Computed values

RuC3O3Br2 [C2/m] / r2SCAN+rVV10 / net moment 0.00 μB per atom
O'3-sodium nickel dioxide / HSE06 / net moment 0.25 μB per atom
Na2SnSeS2 [Cc] / r²SCAN / net moment 0.00 μB per atom
Lu2Au2Sn [P42/mnm] / r²SCAN / net moment 0.00 μB per atom
K3TlO2 [P-4m2] / r²SCAN / net moment 0.00 μB per atom
MnHfF6 [Fm-3m] / r2SCAN+U+rVV10 / net moment 0.00 μB per atom
OH2I2 [P21] / r2SCAN+D4 / net moment 0.00 μB per atom
ordered LaAs0.25P0.75 [R-3m] / r²SCAN / net moment 0.00 μB per atom
LiTiOF3 [P1] / r²SCAN / net moment 0.00 μB per atom
TlMn2F6 [I-4m2] / r2SCAN+U / net moment 1.00 μB per atom
NaCu2NbS4 [Ama2] / r2SCAN+rVV10 / net moment 0.00 μB per atom
YFe2O4 [P2/c] / r²SCAN / net moment 0.00 μB per atom
Eu2Si4N7 [F-43m] / PBE / net moment 1.00 μB per atom
ordered W0.5Mo0.5O3 [P-1] / r2SCAN+U / net moment 0.00 μB per atom
Li2MgSi [Fm-3m] / PBE / net moment 0.00 μB per atom
Gd2PbGe2 [P4/mbm] / r²SCAN / net moment 0.00 μB per atom